| formula | space group | system | theory | remark | result |
|---|---|---|---|---|---|
| Li$_{2}$MgH$_{4}$ | I4/mmm, #139 | - | r²SCAN | - | net magnetic moment μ 0.0 μB/atom |
| ThNiC$_{2}$ | Amm2, #38 | - | r²SCAN | - | atomic volume 13 Å3/atom |
| LuSeCl | P21/m | - | GGA-PBE | - | electronic dielectric constant 3.74; lowest zone-centre optical mode frequency 42 cm^-1; max. Gamma-point phonon frequency (incl. LO/TO splitting) 225 cm^-1 |
| InTeI | P2$_{1}$/c, #14 | - | optB86b-vdW | - | net magnetic moment μ 0.0 μB/atom |
| LaO(IO$_{3}$) | Cc, #9 | - | r2SCAN+D4 | - | ε(0) 18 |
| Zr$_{6}$OsBi$_{2}$ | P$\bar{6}$2m, #189 | - | r²SCAN | - | atomic volume 23 Å3/atom |
| Li$_{4}$CuCl$_{5}$ | I4/mmm, #139 | - | r2SCAN+rVV10 | or more | highest hole effective mass in any crystal direction 50 m₀ |
| Ba3SrTa2O9 | P63/m | - | HSE | - | calculated minimum direct energy gap 5.73 eV |
| K2CaH4 | I4/mmm | - | r2SCAN+rVV10 | - | calculated density 1.51 g/cm³; energy relative to competing phases 35 meV per atom; atomization energy per atom 2.36 eV/atom |
| barium titanium sulfide | P6$_{3}$mc, #186 | - | r2SCAN+rVV10 | - | ΔE$_{f}$ -2.0 eV/atom |
| Cs$_{2}$Ag$_{3}$I$_{7}$ | Pm, #6 | gap: HSE06, wavelength: 589, thickness: 500 | r2SCAN with spin-orbit coupling, by independent particles and with the shift to HSE06's gap | - | polarization-dependent absorption edge shift including spin-orbit effects 2.09 eV; maximum theoretical photovoltaic efficiency of a 500 nm thick absorber layer including spin-orbit coupling 28.1 %; ε$_{∞}$ (IPA+SOC) 5.42 |
| Cs$_{2}$AuCl$_{4}$ | P$\bar{1}$, #2 | - | rev-vdW-DF2 | - | atomic volume 33 Å3/atom |
| Ac$_{2}$HgCdIn$_{2}$Ga$_{4}$ | P$\bar{4}$m2, #115 | - | r²SCAN | - | atomic volume 24 Å3/atom |
| ScMo$_{2}$Zn$_{5}$C$_{2}$ | R$\bar{3}$m, #166 | - | r2SCAN+rVV10 | - | intraband plasma frequency maximised over crystal directions 5.91 eV; plasma frequency spread Δω$_{p}$ (max − min) 2.56 eV |
| Mg3SbN | Pm-3m | - | r²SCAN | - | electron effective mass m* 0.24 m₀ |
| SeBr$_{2}$Cl$_{2}$ | I$\bar{4}$2m, #121 | - | HSE | - | calculated electronic band gap 3.2 eV |
| Rb$_{2}$PtS | Cmcm, #63 | - | r²SCAN | - | electron effective mass m* 0.89 m₀ |
| GaAsCl | P$\bar{3}$m1, #164 | - | r²SCAN | - | r2SCAN-calculated ε$_{inf}$ 6.17 |
| Na$_{3}$Y(BO$_{3}$)$_{2}$ | P2$_{1}$2$_{1}$2$_{1}$, #19 | - | r²SCAN | - | calculated density 3.11 g/cm³; energy relative to competing phases 8 meV per atom; atomization energy per atom 5.75 eV/atom |
| Hg2Ge2O5 | C2 | - | HSE06, of the electrons alone, at long wavelengths | - | birefringence Δn 0.403; refractive index 1.775 |
| Cu$_{2}$IBr | Pnma, #62 | - | r2SCAN+D4 | - | electron effective mass for density of states calculations 0.28 m₀; minimum interband spacing to the next-higher band over near-edge electron states 0.76 eV; m*$_{e}$ along the lightest axis 0.23 m₀; effective electron mass m$_{n}$* in the direction of largest mass 0.33 m₀; energy separation to the next conduction band at the CBM 0.90 eV; density of states effective mass of holes m$_{dh}$ 3.82 m₀ |
| BaPt2Cu2 | I4/mmm | - | r²SCAN | - | calculated density 10.97 g/cm³; atomization energy per atom 4.58 eV/atom; electronic density of states at the Fermi level N(E$_{F}$) 0.375 per eV per atom |
| CaMgTi2N4 | R-3m | - | r²SCAN | - | electronic dielectric constant 10.51; lowest zone-centre optical mode frequency -82 cm^-1; max. Gamma-point phonon frequency (incl. LO/TO splitting) 697 cm^-1 |
| Bi$_{2}$Sn$_{2}$S$_{5}$ | P$\bar{3}$m1, #164 | - | r2SCAN+rVV10 | - | electron effective mass m* 0.28 m₀ |
| LiHgCO$_{3}$ | P$\bar{1}$, #2 | - | HSE | - | calculated minimum direct energy gap 3.99 eV; calculated density 5.43 g/cm³; energy relative to competing phases 3 meV per atom |
| BaCuZnAs$_{2}$ | I$\bar{4}$m2, #119 | - | phonons alone in PBEsol, at 300 K | - | electron MFP at 300 K 4.8 nm |
| Rb2AuBi | Cmcm | - | HSE | - | calculated electronic band gap 1.5 eV |
| Sr2RhH4 | I4/mmm | - | r²SCAN | - | calculated density 4.34 g/cm³; energy relative to competing phases -2 meV per atom; atomization energy per atom 3.26 eV/atom; electronic density of states at the Fermi level N(E$_{F}$) 0.30 per eV per atom |
| Mg5TaO3N3 | Cm | gap: HSE06, wavelength: 1550, thickness: 500 | an independent-particle absorption spectrum (r2SCAN+rVV10, shifted to HSE06's gap) | - | calculated offset of the absorption edge above E$_{g}$ 0.08 eV; refractive index at 1550 nm 2.29; Δn at 1550 nm 0.236 |
| OsAsP | Pmn2$_{1}$, #31 | - | HSE06, on the structure from vdW-DF3-opt2 | - | HSE06 electronic dielectric constant 15.12 |
| NaNbSi2O7·3H2O | P1 | - | r²SCAN | - | ΔE$_{f}$ -2.0 eV/atom |
| HfZrSe$_{3}$ | C2/m, #12 | - | r²SCAN | - | net magnetic moment μ 0.0 μB/atom |